DFT results

Calculations on CeNiPdAl3 (P6_3/mmc, No. 194) with PET-OMat-S (machine-learned potential) yield a min. optical phonon freq. at Γ (imag. as negative) of 76.18 1/cm.
With GGA-PBE, we obtain for LaFe4Sb12 (Im-3) a unit-cell parameter a of 9.184 Å. When LaFe4Sb12 (Im-3) is measured, a = 9.139 Å (filled skutterudite).
Calculations on CoNi3Ge2Si2 (Pm) (-1.2% biaxial strain in the (001) plane) with GGA-PBEsol yield a unit-cell parameter a of 5.224 Å, a unit cell dimension b of 3.221 Å, a lattice parameter c of 5.801 Å, a mass density of 7.425 g/cc, a mean nearest-neighbour distance of 2.280 Å and a minimum first-shell coordination distance d_min of Ge of 2.300 Å.
With GGA-PBE, we obtain for La2PtAuAl6 (Cm, No. 8) (at a pressure of 2 GPa) (remark: doubtful) a N(E) within ~0.2 eV of E_F of 0.372 states/eV per atom.
Calculations on La2Si2O7 (P2_1/m, No. 11) (+1.5% biaxial strain in (001), no Poisson relaxation) with GGA-PBEsol yield a min. optical phonon freq. at Γ (imag. as negative) of 60.75 1/cm, a direction-averaged optical dielectric constant of 3.358 and a n_avg (long-wavelength limit, mean over directions) of 1.832. Measurements on unstrained La2Si2O7 (phase not stated) find a refractive index of 1.752 (at 589 nm, least principal value).
With GGA-PBEsol, we obtain for GeSi3O8 (C2/m, No. 12) (biaxial ε_∥ = -1%, (100) plane) a directionally averaged hole effective mass (harmonic mean) of 1.267 m_0, a strain-induced change in total energy of 2.916 meV/atom and an average in-plane stress (tensile positive) of -5.283 GPa.
With r²SCAN, we obtain for BeIn2P2S (P-6m2, No. 187) (cell parameters taken from BeLu2P2S) (remark: doubtful: the gap is so narrow that the bands may be inverted) an effective mass of electrons of 0.38 m_0.
With optB88-vdW, we obtain for MoWS4 (P-6m2, No. 187) a directionally averaged hole effective mass (harmonic mean) of 0.728 m_0.
With PET-MAD-S 1.6 (machine-learned potential), we obtain for PdNiGeSi (Pmc2_1, No. 26) (biaxial ε_∥ = +2%, (001) plane) a strain-induced change in total energy of 5.820 meV/atom and an average in-plane stress (tensile positive) of 3.214 GPa.
Calculations on CaPbRu2O6 (I-42m, No. 121) with GGA-PBEsol yield a N(E) within ~0.2 eV of E_F of 0.677 states/eV per atom, a spin polarisation in the vicinity of the Fermi level of -30.32 % and a maximum spin magnetic moment on a single atom of 0.694 μ_B.
Calculations on SnSi2 (I4/mmm, No. 139) with LAK yield a N(E) within ~0.2 eV of E_F of 0.437 states/eV per atom and a Fermi-surface average of v_F of 12.75 10⁵ m/s.
With HSE06@PBE, we obtain for hexagonal Y2O3 (P-3m1, No. 164) (biaxial ε_∥ = -1%, (10-10) plane) a calculated energy gap of 5.96 eV. When unstrained Y2O3 (Ia-3) is measured, the band gap is 5.8 eV.
With r²SCAN, we obtain for a sheet of Pb2SSe (remark: doubtful) a directionally averaged hole effective mass (harmonic mean) of 0.305 m_0.
Calculations on In3GaPAs3 (Pmm2, No. 25) (biaxial ε_∥ = -2%, (001) plane) with PET-OMAD-S (machine-learned potential) yield a mean atomic volume of 25.6 Å^3/atom.
Calculations on FeS (P63/mmc) with PW91 (remark: doubtful: it includes the strain energy of another functional's geometry) yield a formation enthalpy of -0.27 eV per atom. Experimentally, FeS (troilite, P-62c) has a formation enthalpy of -101.67 kJ/mol (single crystal, 298.15 K, H2S/H2 gas equilibrium).
With PET-OMAD-S (machine-learned potential), we obtain for Hf2AlTiC4 (Pmmm, No. 47) (+1% [100] uniaxial strain) a strain-induced change in total energy of 1.280 meV/atom and a uniaxial stress σ (positive in tension) of 3.653 GPa.
With GGA-PBE, we obtain for Al3AsSb2 (P3m1, No. 156) (+3% shear, axes [0001] and [1-100]) a strain-induced change in total energy of 2.301 meV/atom and a shear stress of 0.872 GPa.
With WC, we obtain for LiH2OCl (Cmcm, No. 63) (remark: without LO-TO splitting) a top zone-centre optical mode of 3234 1/cm.
Calculations on HfTiO4 (Pmmn) (at 8 GPa) with optB88-vdW yield a mean atomic volume of 10.2 Å^3/atom.
Calculations on Zn8S3Se3Te2 (P3m1) with LDA yield a formation enthalpy of -0.64 eV per atom.
Calculations on HfZrTiN3 (P3m1, No. 156) (biaxial ε_∥ = -1.5%, (0001) plane) with GGA-PBEsol yield a N(E) within ~0.2 eV of E_F of 0.332 states/eV per atom, a strain-induced change in total energy of 7.097 meV/atom and an average in-plane stress (tensile positive) of -7.182 GPa.
With GGA-PBE, we obtain for Cs2Pt3S2Se2 (Fmm2, No. 42) (biaxial ε_∥ = +2%, (001) plane) a mean atomic volume of 31.1 Å^3/atom.
With PET-MAD-S 1.6 (machine-learned potential), we obtain for YScAlInN4 (Cm, No. 8) (-2.4% [001] uniaxial strain) a mean atomic volume of 11.9 Å^3/atom.
With GGA-PBEsol, we obtain for Sn3SSeTe (Imm2) a formation enthalpy of -0.38 eV per atom.